compound, symmetry, method, result, observed
TiHf₅C₆, "C2/m, no. 12", r²SCAN, density 11.55 g/cc; formation energy with respect to competing phases 29 meV atom⁻¹; atomization energy per atom 7.89 eV per atom; electronic DOS g(E_F) 0.12 per eV per atom, -
Zn₆Ba₅TlLi₅K₆GeF₃₆, "Cm, no. 8", r²SCAN, density 4.73 g/cc; formation energy with respect to competing phases 29 meV atom⁻¹; atomization energy per atom 4.32 eV per atom, -
Hf5MnGa3, P63/mcm, r²SCAN, density 11.63 g/cc; formation energy with respect to competing phases 130 meV atom⁻¹; atomization energy per atom 5.18 eV per atom; electronic DOS g(E_F) 0.60 per eV per atom, -
Ga₂ZnCu₃Ni₈Ge₅, "Amm2, no. 38", r²SCAN, density 8.20 g/cc; atomization energy per atom 4.16 eV per atom; electronic DOS g(E_F) 0.43 per eV per atom, -
AlPtSi, "Cmce, no. 64", r²SCAN, density 8.75 g/cc; formation energy with respect to competing phases 76 meV atom⁻¹; atomization energy per atom 5.37 eV per atom; electronic DOS g(E_F) 0.23 per eV per atom, -
CsAsS₃, "Cmce, no. 64", r2SCAN+rVV10, density 3.29 g/cc; formation energy with respect to competing phases 7 meV atom⁻¹; atomization energy per atom 3.26 eV per atom, -
Zr₈C₇Sb₂, "P3̄m1, no. 164", GGA-PBEsol, density 6.84 g/cc; formation energy with respect to competing phases 11 meV atom⁻¹; electronic DOS g(E_F) 0.20 per eV per atom, -
Sc₄GdCaO₈, "Pmn2₁, no. 31", r²SCAN, density 5.07 g/cc; formation energy with respect to competing phases 29 meV atom⁻¹; atomization energy per atom 6.85 eV per atom; electronic DOS g(E_F) 0.15 per eV per atom, -
Al₂₃GeB₈N₃₂, "P1, no. 1", r²SCAN, density 3.29 g/cc; atomization energy per atom 5.80 eV per atom, -
tetragonal trinickel phosphide, -, r²SCAN, density 8.08 g/cc; formation energy with respect to competing phases -16 meV atom⁻¹; atomization energy per atom 4.77 eV per atom; electronic DOS g(E_F) 0.54 per eV per atom, density 7.833 g/cm³ (x-ray)
ordered Ta₀.₅Nb₀.₅V₈N₉, "Amm2, no. 38", r²SCAN, density 7.05 g/cc; formation energy with respect to competing phases 28 meV atom⁻¹; atomization energy per atom 6.18 eV per atom; electronic DOS g(E_F) 0.10 per eV per atom, -
Bi₂Ca₂O₇, "Pnma, no. 62", r²SCAN, density 6.53 g/cc; formation energy with respect to competing phases -23 meV atom⁻¹; atomization energy per atom 4.47 eV per atom, -
pyrochlore Pd₂Gd₂O₇, -, r²SCAN, density 7.93 g/cc; formation energy with respect to competing phases -88 meV atom⁻¹; atomization energy per atom 5.36 eV per atom, -
Co₅W, "P6₃/mmc, no. 194", r²SCAN, density 11.85 g/cc; formation energy with respect to competing phases 157 meV atom⁻¹; atomization energy per atom 5.11 eV per atom; electronic DOS g(E_F) 0.75 per eV per atom, -
PbCa₃Se₃S, "Pm3̄m, no. 221", r2SCAN+rVV10, density 4.75 g/cc; formation energy with respect to competing phases 34 meV atom⁻¹; atomization energy per atom 4.54 eV per atom, -
Al₃Ru₄Ge, "Pmmm, no. 47", r²SCAN, density 8.72 g/cc; formation energy with respect to competing phases 1 meV atom⁻¹; atomization energy per atom 5.61 eV per atom; electronic DOS g(E_F) 0.67 per eV per atom, -